Computed values

L12 CrPt3 (Pm-3m), Nb substituting for Pt, 1 in 24 / DFT-PBEsol / lattice parameter a 3.868 Å / doped-site bond distance d_avg, averaged over the 12 nearest neighbours 2.725 Å / relative change in volume per atom 0.491 %
monoclinic NbS₃Se₅W₃ (Pm, no. 6), neutral native Nb interstitial (Nbᵢ), relative to the pure elements, supercell of 24 atoms / MS-PBEl (remark: doubtful: it includes the strain energy of another functional's geometry) / E_f 1.3 eV